DFT results

Formula	Case	Functional	Remark	Result
amorphous InGaZnO4 quenched at 3 K/ps	O atom (bonded to 2 Ga and 1 Zn; 2.48 Å from the defect) at an O vacancy (charge 0; the missing O was bonded to 1 In, 1 Ga and 2 Zn; nearest metals In at 1.5 Å, Ga at 1.8 Å, Zn at 2.2 Å, Zn at 2.7 Å and Ga at 3.5 Å)	r2SCAN meta-GGA	such values missed their lab check; a learned potential made the glass; includes a lasting rearrangement of the glass	¹⁷O QCC (C_Q) -3.86 MHz; quadrupolar asymmetry 0.77
CH3C(CH3)NH on Rh(111)	-	rev-vdW-DF2	this method missed its lab check	adsorption energy E_ads (negative = bound) -1.61 eV; formation energy w.r.t. CH4(g) + NH3(g) + H2(g) 1.51 eV